crystal; space group; system; functional; result
MnTcF6; Fm-3m; spins ferromagnetic; PBEsol+U; net moment 0.25 μB per atom
Co₆SiSb; P4/mmm; uniaxially strained by -2.25% along [001], zero transverse strain; GGA-PBEsol; "mean distance to the nearest neighbour 2.413 Å; shortest distance from Si to its first shell of neighbours 2.380 Å; longest distance from Si to its first shell of neighbours 2.514 Å"
MnAg3; I4/mmm; on the lattice of MnPd3; GGA-PBEsol; net moment 1.02 μB per atom
SnCd₂HgS₄; Cmmm; -; GGA-PBEsol; energy of formation -0.40 eV per atom